DFT results

rev-vdW-DF2 gives Al(CH₃CH(CH₂)CH₃)2* + TiCl₄* → Al(CH₃CH(CH₂)CH₃)2Cl* + TiCl₃* on the Al-terminated Al₃Ti(110) surface (remark: further bonds break past the saddle) a Ti-Cl distance in the transition state (breaking bond) of 3.55 Å, a Al-Cl distance in the transition state (forming bond) of 2.53 Å, a magnitude of the transition state's imaginary frequency (rigid slab) of 54 cm-1, a net Bader charge on the adsorbate in the transition state of -1.71 e and a zero-point correction to the forward barrier of -0.01 eV.
rev-vdW-DF2 predicts that AlH(CH₃)₂* + TiCl₄* -> AlH(CH₃)₂Cl* + TiCl₃* on γ-TiAl(110) with Al termination has a Ti-Cl distance in the transition state (breaking bond) of 3.26 Å, a Al-Cl distance in the transition state (forming bond) of 2.54 Å, a magnitude of the transition state's imaginary frequency (rigid slab) of 81 cm-1, a net Bader charge on the adsorbate in the transition state of -2.01 e and a zero-point correction to the forward barrier of 0.01 eV.
rev-vdW-DF2 gives the reaction TiCpCl* → Ti(Cp)* + Cl* on Si-terminated C49-TiSi2(021) (axes a < c < b) (remark: the saddle has no imaginary mode on a rigid slab; the surface itself rearranges; the barrier may be far too high, as the path may not begin at the reactant's lowest pose) a Ti-Cl distance in the transition state (breaking bond) of 2.74 Å, a net Bader charge on the adsorbate in the transition state of 0.30 e and a zero-point correction to the forward barrier of -0.02 eV.